Computed values

With BEEF-vdW, we obtain for ordered MgSe$_{0.75}$Te$_{0.25}$ (R3m, #160) a bulk modulus of 41 GPa.
With BEEF-vdW, we obtain for Ga$_2$MgGeN$_4$ (I-42m, #121) an electron effective mass of 0.19 electron masses.
Calculations on tantalum niobium molybdenum carbide (Ta$_2$NbMoC$_3$) (R3m, #160) with r2SCAN yield a formation energy of -0.49 eV per atom.
Calculations on LaW$_2$Al$_4$ intermetallic (I4/mmm, #139) with PBEsol yield a lowest optical phonon at the zone centre (negative if imaginary) of 102.0 cm⁻¹, a resistivity from phonons at 300 K (in the basal plane) of 26.57 μΩ cm, a resistivity from phonons at 300 K (along c) of 39.03 μΩ cm, an electron-phonon coupling constant λ of 0.400 and an electrons' mean free path at 300 K of 5.629 nm.
Calculations on HgAg$_2$GeSSe$_3$ (Cm, #8) (ε$_{biax}$ = +0.5% in the (001) plane) with HSE06 yield a theoretical band gap of 0.74 eV.
Calculations on SnHgAg$_2$S$_3$Se (Cm, #8) (uniaxial ε_[010] = +2%, ε$_⊥$ = 0) with r²SCAN+SOC yield an energy relative to the unstrained cell of 2.335 meV/atom and a uniaxial stress, positive in tension of 1.458 GPa.
With optB88-vdW, we obtain for scandium indium yttrium nitride (Sc$_2$InYN$_4$) (R3m, #160) an electron effective mass of 0.43 electron masses.
Calculations on ordered Cs$_{0.5}$Na$_{0.5}$S (Imm2, #44) with r2SCAN yield an electron effective mass of 0.67 electron masses.
Calculations on TiZrHfSSe$_5$ (P1, #1) with HSE06+D3(BJ) yield a volume of 22.3 Å³ per atom.
With PBEsol, we obtain for cesium sodium palladium hydride (CsNaPdH$_2$) (I4mm, #107) (ε$_{biax}$ = +0.75% in the (001) plane) (remark: without LO-TO splitting) a highest zone-center phonon of 1768 cm⁻¹.
With r2SCAN, we obtain for B$_4$PAsSb$_2$ (R3m, #160) (-0.5% uniaxial strain parallel to [11-20]) (remark: without LO-TO splitting) a highest zone-center phonon of 761 cm⁻¹.
Calculations on indium aluminum nitride (In$_2$AlN$_3$) (P-3m1, #164) (P = 6 GPa) with PET-OMat-S (machine-learned potential) yield a volume of 11.1 Å³ per atom.